Simulation summary

formula  case  method  remark  thermochemical threshold at 0 K [eV]
gas-phase dissociative ionization e⁻ + AlMe(hfac) → Al(hfac)⁺ + CH3 + 2 e⁻  hfac: hexafluoroacetylacetonato  ωB97M-V//ωB97X-D3(BJ)  not checked against measurements  10.91
gas-phase dissociative ionization e⁻ + Ru(Me-amd)2(CO)2 → Ru(Me-amd)2(CO) + CO⁺ + 2 e⁻  Me-amd: N,N'-dimethylacetamidinato  B2GP-PLYP-D3(BJ)//ωB97X-D3(BJ)  not checked against measurements  15.98
polar dissociation of an isolated CF3OCH3 molecule to CF3O⁻ and CH3⁺ by electron impact  parent molecule: methyl trifluoromethyl ether  ωB97M-V//ωB97X-D3(BJ)  not checked against measurements  9.40
the gas-phase ion-pair formation e⁻ + Ge(CH2tBu)Cl3 → GeCl3⁻ + CH2tBu⁺ (rearranged) + e⁻  -  PBE0-D3(BJ)//ωB97X-D3(BJ)  not checked against measurements  5.84
gas-phase DEA reaction GeCl2Br + e⁻ → GeClBr⁻ + Cl  -  PBE0-D3(BJ)//ωB97X-D3(BJ)  not checked against measurements  0.51
dipolar dissociation (DD) channel e⁻ + PH2(SH) → H⁻ + [PH(SH)]⁺ + e⁻ (gas phase)  -  ωB97M-V//ωB97X-D3(BJ)  not checked against measurements  10.48
fragmentation of an isolated FeBr2(CO)2 molecule into FeBr2(CO)⁻ and CO upon electron attachment  -  PBE0-D3(BJ)//ωB97X-D3(BJ)  not checked against measurements  -1.97
gas-phase dissociative ionization e⁻ + BCl(OEt) → BCl + OEt⁺ (rearranged) + 2 e⁻  -  r2SCAN-D4//ωB97X-D3(BJ)  not checked against measurements  10.75
Br-atom loss on electron ionization of gaseous SiBr3I (products: SiBr2I⁺ + Br + 2 e⁻)  -  CCSD(T)//ωB97X-D3(BJ)  not checked against measurements  11.11
gas-phase dissociative ionization e⁻ + MoCp2Cl → MoCpCl⁺ + Cp + 2 e⁻  -  B2GP-PLYP-D3(BJ)//ωB97X-D3(BJ)  not checked against measurements  10.43
gas-phase ion-pair formation e⁻ + BMe2(OSiH3) → BMe2⁺ + SiH3O⁻ + e⁻  -  B2GP-PLYP-D3(BJ)//ωB97X-D3(BJ)  not checked against measurements  9.22
dipolar dissociation (DD) channel e⁻ + SiHF2Br → F⁻ + [SiHFBr]⁺ + e⁻ (gas phase)  -  r2SCAN-D4//ωB97X-D3(BJ)  not checked against measurements  11.36